Relaxed structures from a DFT study of F on N's site at the threading edge (a-type) dislocation in GaN (P63mc)

They can include metastable forms and reference structures, such as a clean host or a free molecule. Learned potentials proposed many of the starting structures, and made any amorphous part.

The defect in the perfect supercell (FGa336N335), relaxed in r2SCAN:
672
Lattice="17.5099 -19.2996 0 20.6935 19.2996 0 0 0 10.3674" pbc="T T T"
Ga 11.129 -11.936 0.008
Ga 14.302 -11.906 0.007
Ga 9.547 -9.185 0.001
Ga 12.728 -9.177 0
Ga 31.833 -3.681 0.004
Ga 1.614 -0.962 0.008
Ga 36.574 -0.999 0.018
Ga 27.059 -0.919 0
Ga 30.239 -0.922 0.006
Ga 33.419 -0.926 0.013
Ga 25.466 1.838 0
Ga 28.647 1.837 0.005
Ga 31.826 1.834 0.013
Ga 35.015 1.835 0.023
Ga 23.873 4.595 0
Ga 27.049 4.596 0.003
Ga 30.214 4.598 0.009
Ga 33.343 4.602 0.017
Ga 22.285 7.351 -0.001
Ga 25.466 7.353 0.001
Ga 28.646 7.356 0.004
Ga 20.694 10.106 0
Ga 23.878 10.107 0.001
Ga 27.06 10.11 0.001
Ga 15.914 12.855 0.001
Ga 19.102 12.857 0.003
Ga 22.288 12.859 0.002
Ga 25.472 12.863 0
Ga 17.497 15.595 0.009
Ga 20.696 15.605 0.008
Ga 23.885 15.611 0.002
Ga 17.481 -17.785 0.124
Ga 15.628 -14.568 0.124
N 19.059 -14.729 1.807
N 22.285 -14.701 1.915
N 17.498 -11.944 1.93
N 20.696 -11.948 1.915
N 23.882 -11.944 1.925
N 15.917 -9.187 1.947
N 19.103 -9.188 1.932
N 22.289 -9.188 1.933
N 25.473 -9.187 1.937
N 11.142 -6.43 1.95
N 14.327 -6.431 1.947
N 17.511 -6.431 1.942
N 20.696 -6.431 1.939
N 23.88 -6.43 1.941
N 27.064 -6.431 1.945
N 6.368 -3.676 1.95
N 9.552 -3.674 1.947
N 12.736 -3.675 1.946
N 15.919 -3.675 1.945
N 19.103 -3.674 1.944
N 22.287 -3.674 1.945
N 25.471 -3.674 1.948
N 4.777 -0.921 1.948
N 7.961 -0.918 1.943
N 11.144 -0.918 1.944
N 14.328 -0.918 1.945
N 17.511 -0.918 1.946
N 20.695 -0.918 1.947
N 23.878 -0.918 1.949
N 3.179 1.826 1.931
N 6.369 1.838 1.932
N 9.553 1.839 1.939
N 12.737 1.838 1.943
N 15.92 1.838 1.946
N 19.103 1.838 1.948
N 7.962 4.597 1.932
N 11.146 4.596 1.94
N 14.329 4.595 1.945
N 17.511 4.595 1.948
N 9.556 7.354 1.937
N 12.738 7.352 1.943
N 15.92 7.351 1.948
N 11.146 10.11 1.944
N 14.328 10.107 1.948
N 17.513 -17.523 2.013
N 15.866 -14.671 2.013
N 11.137 -11.943 1.961
N 14.318 -11.938 1.961
N 9.549 -9.188 1.954
N 12.731 -9.185 1.953
N 7.959 -6.432 1.951
N 30.246 -6.433 1.95
N 28.654 -3.675 1.952
N 31.837 -3.677 1.957
N 1.595 -0.931 1.962
N 27.061 -0.918 1.953
N 30.244 -0.919 1.959
N 33.428 -0.921 1.967
N 36.604 -0.937 1.975
N 22.286 1.839 1.95
N 25.469 1.839 1.953
N 28.651 1.839 1.959
N 31.834 1.839 1.967
N 35.024 1.84 1.98
N 20.694 4.595 1.95
N 23.876 4.596 1.953
N 27.056 4.596 1.957
N 30.235 4.598 1.963
N 33.41 4.598 1.974
N 19.103 7.351 1.95
N 22.285 7.352 1.952
N 25.468 7.353 1.954
N 28.649 7.354 1.957
N 17.511 10.107 1.952
N 20.694 10.107 1.953
N 23.877 10.108 1.954
N 27.06 10.11 1.954
N 15.918 12.861 1.954
N 19.102 12.861 1.956
N 22.286 12.863 1.955
N 25.47 12.864 1.953
N 17.507 15.613 1.962
N 20.694 15.615 1.961
N 23.879 15.617 1.954
Ga 17.499 -15.629 2.54
Ga 20.668 -15.615 2.507
Ga 19.096 -12.892 2.507
Ga 14.298 -15.628 2.648
Ga 12.728 -12.86 2.605
Ga 22.287 -12.865 2.555
Ga 15.915 -12.836 2.63
Ga 11.14 -10.104 2.596
Ga 14.324 -10.098 2.595
Ga 17.516 -10.107 2.575
Ga 20.695 -10.112 2.564
Ga 23.88 -10.108 2.57
Ga 27.063 -10.109 2.578
Ga 19.105 -7.352 2.576
Ga 22.288 -7.351 2.576
Ga 25.471 -7.351 2.58
Ga 28.653 -7.353 2.585
Ga 9.551 -7.349 2.591
Ga 12.735 -7.346 2.589
Ga 15.921 -7.349 2.584
Ga 4.78 -4.598 2.592
Ga 7.961 -4.593 2.588
Ga 11.144 -4.592 2.587
Ga 14.328 -4.592 2.585
Ga 17.512 -4.594 2.583
Ga 20.695 -4.594 2.581
Ga 23.878 -4.594 2.583
Ga 27.061 -4.595 2.587
Ga 30.244 -4.597 2.592
Ga 35.012 -1.852 2.611
Ga 3.192 -1.846 2.596
Ga 6.37 -1.837 2.585
Ga 9.552 -1.836 2.584
Ga 12.736 -1.836 2.584
Ga 15.92 -1.837 2.584
Ga 19.103 -1.837 2.584
Ga 22.286 -1.838 2.586
Ga 25.469 -1.838 2.589
Ga 28.651 -1.839 2.594
Ga 31.834 -1.84 2.6
Ga 1.616 0.901 2.63
Ga 4.779 0.924 2.575
Ga 7.96 0.922 2.577
Ga 11.144 0.921 2.58
Ga 14.328 0.92 2.583
Ga 17.511 0.919 2.585
Ga 20.694 0.919 2.587
Ga 23.876 0.919 2.59
Ga 27.059 0.919 2.594
Ga 30.241 0.918 2.601
Ga 33.425 0.917 2.608
Ga 36.593 0.896 2.648
Ga 6.365 3.679 2.564
Ga 9.552 3.678 2.575
Ga 12.736 3.676 2.581
Ga 15.919 3.676 2.585
Ga 19.102 3.676 2.587
Ga 22.284 3.676 2.59
Ga 25.465 3.676 2.593
Ga 28.645 3.676 2.599
Ga 31.821 3.676 2.611
Ga 7.961 6.435 2.57
Ga 11.145 6.433 2.579
Ga 14.328 6.432 2.584
Ga 17.511 6.432 2.587
Ga 20.694 6.432 2.59
Ga 23.876 6.433 2.592
Ga 27.058 6.434 2.595
Ga 30.239 6.436 2.599
Ga 12.735 9.189 2.584
Ga 15.919 9.188 2.588
Ga 19.102 9.188 2.591
Ga 22.286 9.189 2.592
Ga 25.469 9.19 2.593
Ga 28.651 9.192 2.594
Ga 14.325 11.944 2.59
Ga 17.51 11.943 2.593
Ga 20.695 11.944 2.594
Ga 23.879 11.945 2.593
Ga 27.062 11.947 2.592
Ga 15.914 14.697 2.598
Ga 19.101 14.697 2.599
Ga 22.288 14.699 2.597
Ga 20.695 17.451 2.606
N 17.517 -15.62 4.505
N 20.706 -15.627 4.468
N 19.105 -12.854 4.468
N 22.294 -12.861 4.507
N 11.143 -10.107 4.548
N 14.327 -10.108 4.547
N 17.512 -10.104 4.528
N 20.698 -10.1 4.516
N 23.882 -10.105 4.523
N 27.065 -10.107 4.531
N 9.552 -7.351 4.544
N 28.655 -7.351 4.538
N 12.735 -7.35 4.542
N 15.919 -7.349 4.537
N 19.104 -7.348 4.53
N 22.289 -7.347 4.529
N 25.472 -7.349 4.533
N 4.777 -4.596 4.544
N 7.96 -4.594 4.541
N 11.144 -4.594 4.54
N 14.328 -4.593 4.538
N 17.511 -4.593 4.536
N 20.695 -4.592 4.534
N 23.879 -4.592 4.536
N 27.063 -4.593 4.54
N 30.246 -4.594 4.545
N 3.185 -1.839 4.548
N 6.369 -1.838 4.538
N 9.553 -1.837 4.537
N 12.736 -1.837 4.537
N 15.92 -1.837 4.537
N 19.103 -1.836 4.537
N 22.287 -1.836 4.539
N 25.47 -1.836 4.542
N 28.654 -1.837 4.547
N 4.78 0.919 4.529
N 7.963 0.919 4.53
N 11.146 0.919 4.534
N 14.329 0.919 4.536
N 17.512 0.92 4.538
N 20.695 0.92 4.54
N 23.878 0.92 4.543
N 27.062 0.92 4.547
N 6.377 3.676 4.516
N 9.557 3.676 4.528
N 12.738 3.676 4.534
N 15.921 3.676 4.538
N 19.103 3.676 4.54
N 22.286 3.676 4.543
N 25.468 3.677 4.546
N 7.965 6.436 4.523
N 11.147 6.434 4.532
N 14.329 6.433 4.537
N 17.512 6.433 4.54
N 20.695 6.433 4.543
N 23.878 6.433 4.545
N 27.061 6.434 4.548
N 12.737 9.19 4.537
N 15.92 9.19 4.541
N 19.103 9.189 4.544
N 22.286 9.19 4.545
N 25.47 9.19 4.546
N 28.653 9.191 4.547
N 14.327 11.946 4.543
N 17.511 11.946 4.546
N 20.695 11.946 4.547
N 23.879 11.947 4.546
N 27.062 11.947 4.545
N 22.287 14.703 4.549
N 14.332 -15.622 4.592
N 12.736 -12.863 4.557
N 15.92 -12.864 4.572
N 31.838 -1.837 4.553
N 35.021 -1.84 4.562
N 1.594 0.919 4.573
N 30.246 0.92 4.554
N 33.432 0.921 4.563
N 36.616 0.922 4.592
N 28.651 3.677 4.552
N 31.836 3.678 4.562
N 30.244 6.435 4.552
N 15.918 14.702 4.55
N 19.103 14.702 4.552
N 20.697 17.46 4.558
Ga 19.127 -14.69 5.105
Ga 22.289 -14.702 5.135
Ga 20.698 -11.944 5.135
Ga 17.519 -17.431 5.218
Ga 15.951 -14.712 5.218
Ga 11.142 -11.944 5.191
Ga 14.328 -11.944 5.198
Ga 17.526 -11.944 5.162
Ga 23.882 -11.944 5.157
Ga 9.551 -9.188 5.185
Ga 12.735 -9.187 5.184
Ga 15.923 -9.188 5.175
Ga 19.107 -9.187 5.164
Ga 22.29 -9.187 5.161
Ga 25.472 -9.188 5.168
Ga 7.96 -6.431 5.182
Ga 11.144 -6.43 5.18
Ga 14.329 -6.431 5.178
Ga 17.513 -6.431 5.173
Ga 20.697 -6.431 5.17
Ga 23.88 -6.431 5.171
Ga 27.063 -6.432 5.176
Ga 30.245 -6.434 5.181
Ga 6.369 -3.675 5.18
Ga 9.552 -3.674 5.178
Ga 12.736 -3.674 5.177
Ga 15.92 -3.675 5.176
Ga 19.104 -3.675 5.174
Ga 22.287 -3.675 5.175
Ga 25.47 -3.675 5.178
Ga 28.653 -3.676 5.183
Ga 31.836 -3.677 5.188
Ga 1.595 -0.92 5.199
Ga 4.779 -0.915 5.176
Ga 7.962 -0.917 5.173
Ga 11.145 -0.917 5.174
Ga 14.328 -0.918 5.175
Ga 17.511 -0.918 5.176
Ga 20.695 -0.918 5.177
Ga 23.878 -0.918 5.18
Ga 27.061 -0.918 5.184
Ga 30.244 -0.919 5.19
Ga 33.428 -0.919 5.198
Ga 36.616 -0.923 5.207
Ga 6.372 1.842 5.164
Ga 9.554 1.84 5.169
Ga 12.737 1.839 5.173
Ga 15.92 1.838 5.176
Ga 19.103 1.838 5.178
Ga 22.286 1.838 5.181
Ga 25.469 1.838 5.184
Ga 28.652 1.838 5.189
Ga 31.837 1.838 5.198
Ga 35.02 1.838 5.223
Ga 3.194 1.851 5.162
Ga 7.964 4.597 5.161
Ga 11.146 4.596 5.17
Ga 14.329 4.595 5.175
Ga 17.511 4.595 5.178
Ga 20.694 4.595 5.181
Ga 23.876 4.595 5.183
Ga 27.059 4.596 5.187
Ga 30.241 4.597 5.193
Ga 33.428 4.601 5.207
Ga 9.554 7.354 5.167
Ga 12.737 7.352 5.174
Ga 15.92 7.351 5.178
Ga 19.103 7.351 5.181
Ga 22.286 7.351 5.183
Ga 25.468 7.353 5.185
Ga 28.651 7.354 5.188
Ga 11.145 10.11 5.174
Ga 14.327 10.108 5.179
Ga 17.511 10.107 5.182
Ga 20.694 10.107 5.184
Ga 23.878 10.108 5.184
Ga 27.061 10.11 5.185
Ga 15.918 12.863 5.185
Ga 19.103 12.863 5.187
Ga 22.287 12.864 5.186
Ga 25.471 12.866 5.184
Ga 17.51 15.619 5.192
Ga 20.695 15.62 5.191
Ga 23.88 15.622 5.185
N 19.204 -14.644 7.015
N 22.323 -14.695 7.088
N 11.143 -11.946 7.145
N 17.518 -11.94 7.117
N 20.721 -11.919 7.088
N 23.893 -11.938 7.109
N 9.551 -9.189 7.138
N 12.735 -9.188 7.137
N 15.92 -9.187 7.129
N 19.106 -9.184 7.118
N 22.297 -9.177 7.114
N 25.477 -9.184 7.121
N 7.959 -6.432 7.135
N 11.143 -6.432 7.133
N 14.327 -6.431 7.131
N 17.512 -6.43 7.126
N 20.697 -6.429 7.123
N 23.883 -6.426 7.124
N 27.065 -6.43 7.129
N 30.247 -6.432 7.134
N 6.369 -3.676 7.133
N 9.552 -3.675 7.131
N 12.736 -3.675 7.13
N 15.919 -3.674 7.129
N 19.103 -3.674 7.128
N 22.288 -3.673 7.128
N 25.472 -3.673 7.131
N 28.655 -3.674 7.136
N 31.838 -3.675 7.141
N 4.779 -0.918 7.13
N 7.962 -0.919 7.127
N 11.145 -0.919 7.128
N 14.328 -0.918 7.128
N 17.511 -0.918 7.129
N 20.695 -0.918 7.13
N 23.879 -0.917 7.133
N 27.062 -0.917 7.137
N 30.246 -0.918 7.143
N 3.193 1.842 7.117
N 6.374 1.839 7.118
N 9.556 1.838 7.123
N 12.738 1.838 7.127
N 15.92 1.838 7.129
N 19.103 1.838 7.131
N 22.286 1.839 7.134
N 25.47 1.839 7.137
N 28.654 1.839 7.142
N 7.976 4.599 7.114
N 11.151 4.596 7.123
N 14.331 4.595 7.128
N 17.512 4.595 7.131
N 20.694 4.595 7.134
N 23.877 4.596 7.136
N 27.059 4.596 7.139
N 30.243 4.597 7.145
N 9.56 7.356 7.12
N 12.74 7.353 7.127
N 15.921 7.352 7.131
N 19.103 7.351 7.134
N 22.286 7.352 7.136
N 25.469 7.353 7.138
N 28.652 7.354 7.141
N 11.148 10.112 7.127
N 14.329 10.109 7.132
N 17.512 10.108 7.135
N 20.695 10.108 7.137
N 23.878 10.109 7.137
N 27.061 10.11 7.138
N 15.92 12.864 7.137
N 19.103 12.864 7.14
N 22.286 12.865 7.139
N 25.47 12.866 7.136
N 17.511 15.621 7.144
N 20.695 15.622 7.145
N 23.878 15.623 7.138
N 17.526 -17.401 7.189
N 15.979 -14.721 7.189
N 14.331 -11.948 7.15
N 1.593 -0.915 7.151
N 33.43 -0.916 7.151
N 36.617 -0.915 7.155
N 31.839 1.838 7.151
N 35.027 1.842 7.175
N 33.435 4.598 7.155
Ga 20.734 -15.608 7.724
Ga 22.298 -12.858 7.734
Ga 19.136 -12.837 7.724
Ga 20.707 -10.096 7.75
Ga 6.385 3.681 7.75
Ga 14.35 -15.612 7.793
Ga 12.735 -12.863 7.787
Ga 15.935 -12.873 7.766
Ga 11.143 -10.106 7.777
Ga 14.33 -10.104 7.771
Ga 17.517 -10.105 7.76
Ga 23.884 -10.103 7.754
Ga 27.065 -10.107 7.761
Ga 28.654 -7.352 7.769
Ga 9.552 -7.35 7.774
Ga 12.736 -7.348 7.771
Ga 15.921 -7.349 7.767
Ga 19.105 -7.348 7.761
Ga 22.291 -7.345 7.76
Ga 25.472 -7.349 7.763
Ga 4.779 -4.596 7.774
Ga 7.961 -4.594 7.771
Ga 11.144 -4.593 7.77
Ga 14.328 -4.593 7.768
Ga 17.512 -4.593 7.766
Ga 20.695 -4.593 7.765
Ga 23.88 -4.592 7.767
Ga 27.062 -4.594 7.771
Ga 30.245 -4.595 7.775
Ga 3.19 -1.837 7.772
Ga 6.371 -1.836 7.768
Ga 9.553 -1.836 7.767
Ga 12.736 -1.837 7.767
Ga 15.92 -1.837 7.768
Ga 19.103 -1.837 7.768
Ga 22.286 -1.837 7.769
Ga 25.47 -1.836 7.772
Ga 28.653 -1.838 7.777
Ga 31.836 -1.838 7.783
Ga 35.02 -1.84 7.783
Ga 1.594 0.937 7.766
Ga 4.781 0.923 7.761
Ga 7.963 0.921 7.761
Ga 11.146 0.92 7.764
Ga 14.328 0.92 7.767
Ga 17.511 0.919 7.769
Ga 20.694 0.919 7.771
Ga 23.877 0.92 7.773
Ga 27.06 0.92 7.777
Ga 30.244 0.919 7.784
Ga 33.431 0.921 7.798
Ga 36.632 0.933 7.793
Ga 9.559 3.678 7.759
Ga 12.739 3.676 7.765
Ga 15.92 3.676 7.768
Ga 19.103 3.676 7.771
Ga 22.285 3.676 7.773
Ga 25.467 3.676 7.776
Ga 28.65 3.677 7.78
Ga 31.835 3.678 7.784
Ga 7.967 6.436 7.753
Ga 11.147 6.434 7.762
Ga 14.329 6.433 7.768
Ga 17.511 6.432 7.771
Ga 20.694 6.432 7.773
Ga 23.877 6.433 7.775
Ga 27.059 6.434 7.778
Ga 30.243 6.435 7.782
Ga 12.737 9.19 7.767
Ga 15.919 9.189 7.771
Ga 19.103 9.188 7.774
Ga 22.286 9.189 7.775
Ga 25.469 9.19 7.776
Ga 28.652 9.192 7.777
Ga 14.327 11.945 7.773
Ga 17.51 11.944 7.776
Ga 20.695 11.945 7.777
Ga 23.879 11.946 7.776
Ga 27.062 11.948 7.775
Ga 15.917 14.701 7.779
Ga 19.102 14.701 7.781
Ga 22.288 14.702 7.778
Ga 20.696 17.46 7.788
Ga 17.689 -15.521 7.907
N 14.22 -15.616 9.746
N 20.749 -15.626 9.676
N 12.721 -12.857 9.744
N 15.901 -12.85 9.73
N 22.301 -12.857 9.688
N 19.127 -12.813 9.675
N 11.139 -10.102 9.731
N 14.321 -10.09 9.725
N 17.506 -10.105 9.714
N 20.706 -10.091 9.702
N 23.884 -10.102 9.707
N 27.065 -10.107 9.715
N 28.654 -7.352 9.722
N 9.551 -7.349 9.727
N 12.733 -7.344 9.725
N 15.919 -7.347 9.72
N 19.103 -7.348 9.714
N 22.291 -7.343 9.713
N 25.472 -7.348 9.717
N 4.781 -4.6 9.727
N 7.961 -4.594 9.725
N 11.144 -4.592 9.723
N 14.327 -4.592 9.722
N 17.511 -4.592 9.719
N 20.695 -4.592 9.718
N 23.879 -4.591 9.72
N 27.061 -4.593 9.724
N 30.243 -4.597 9.729
N 3.197 -1.852 9.726
N 34.99 -1.877 9.736
N 6.371 -1.839 9.722
N 9.553 -1.837 9.72
N 12.736 -1.837 9.72
N 15.92 -1.836 9.721
N 19.103 -1.836 9.721
N 22.286 -1.836 9.722
N 25.469 -1.836 9.726
N 28.65 -1.839 9.73
N 31.83 -1.842 9.736
N 36.562 0.82 9.745
N 1.596 0.896 9.73
N 4.775 0.915 9.714
N 7.962 0.919 9.714
N 11.146 0.919 9.717
N 14.329 0.919 9.72
N 17.511 0.92 9.722
N 20.694 0.92 9.724
N 23.876 0.92 9.726
N 27.058 0.919 9.73
N 30.238 0.916 9.737
N 6.388 3.678 9.702
N 9.561 3.676 9.712
N 12.74 3.676 9.718
N 15.921 3.676 9.721
N 19.103 3.676 9.724
N 22.284 3.676 9.726
N 25.463 3.676 9.729
N 28.635 3.675 9.733
N 31.789 3.67 9.736
N 7.969 6.436 9.707
N 11.148 6.433 9.715
N 14.329 6.432 9.721
N 17.512 6.432 9.724
N 20.694 6.432 9.726
N 23.876 6.433 9.729
N 27.058 6.434 9.731
N 30.237 6.436 9.736
N 12.736 9.189 9.72
N 15.919 9.188 9.725
N 19.103 9.188 9.727
N 22.286 9.189 9.729
N 25.469 9.19 9.729
N 28.651 9.192 9.73
N 14.324 11.942 9.726
N 17.51 11.943 9.729
N 20.695 11.943 9.73
N 23.88 11.945 9.729
N 27.063 11.947 9.728
N 15.908 14.69 9.731
N 19.1 14.695 9.735
N 22.29 14.697 9.732
N 20.694 17.444 9.744
N 33.421 0.915 9.751
Ga 19.034 -14.74 10.107
F 16.759 -16.06 10.225
Ga 22.302 -14.694 10.331
Ga 17.527 -11.948 10.347
Ga 20.711 -11.936 10.331
Ga 23.886 -11.942 10.339
Ga 19.107 -9.19 10.345
Ga 22.293 -9.182 10.347
Ga 6.369 1.843 10.345
Ga 3.189 1.855 10.347
Ga 7.97 4.598 10.346
Ga 15.923 -9.182 10.361
Ga 25.474 -9.187 10.352
Ga 7.959 -6.431 10.365
Ga 11.142 -6.427 10.364
Ga 14.328 -6.429 10.361
Ga 17.513 -6.43 10.356
Ga 20.696 -6.431 10.353
Ga 23.881 -6.429 10.356
Ga 27.062 -6.432 10.359
Ga 30.244 -6.435 10.364
Ga 6.371 -3.675 10.364
Ga 9.552 -3.673 10.361
Ga 12.736 -3.673 10.361
Ga 15.92 -3.674 10.359
Ga 19.103 -3.674 10.358
Ga 22.286 -3.675 10.359
Ga 25.47 -3.674 10.362
Ga 28.651 -3.677 10.366
Ga 4.783 -0.917 10.362
Ga 7.962 -0.917 10.357
Ga 11.145 -0.917 10.358
Ga 14.328 -0.918 10.359
Ga 17.511 -0.918 10.36
Ga 20.694 -0.918 10.361
Ga 23.877 -0.919 10.363
Ga 9.553 1.84 10.353
Ga 12.736 1.839 10.357
Ga 15.919 1.838 10.36
Ga 19.102 1.838 10.362
Ga 22.285 1.838 10.364
Ga 11.148 4.596 10.354
Ga 14.329 4.595 10.359
Ga 17.511 4.594 10.362
Ga 20.693 4.595 10.364
Ga 9.556 7.354 10.351
Ga 12.737 7.351 10.358
Ga 15.919 7.35 10.362
Ga 19.102 7.35 10.365
Ga 11.145 10.109 10.358
Ga 14.326 10.105 10.363
Ga 17.51 10.105 10.366
